Task: estimate the HSE06 on r2SCAN geometries result for a Ga atom (with a share of the trapped electrons; neighbours O at 1.85, 1.94 and 2.01 Å; nearest metal Ga at 2.64 Å; 1.59 Å from the defect) at an O vacancy (charge 0; the missing O was bonded to 1 In and 2 Ga; nearest metals Ga at 1.6 Å, Ga at 1.6 Å, In at 2.1 Å, Zn at 3.2 Å and In at 3.2 Å) in amorphous In-Ga-Zn-O (In:Ga:Zn = 2:1:1) (remark: such values missed their lab check; a learned potential made the glass).
Answer: ⁷¹Ga quadrupole coupling C_Q (eQV_zz/h) -20.6 MHz and EFG asymmetry parameter η 0.80